| formula | system | theory | remark | Ge-H bond distance [angstrom] | d$_{min}$(Ge–Ge) [angstrom] | largest bond length d(Ge–Ge) [angstrom] | r(Ge_surf–C_ads) [angstrom] |
|---|---|---|---|---|---|---|---|
| H:Si$_{0.5}$Ge$_{0.5}$(100)-(2×1) with both atoms of every dimer singly H-terminated | surface Ge atom (bonded to H and 2 Ge, and to C of the adsorbate; 0.1 Å above the adsorbate-free surface's top heavy atom) beside reacted CF2 (inserted into a surface Ge-Si bond), at a coverage of 0.82/nm² | r²SCAN+rVV10 | one random arrangement of the alloy; other products may be lower | 1.54 | 2.42 | 2.43 | 2.03 |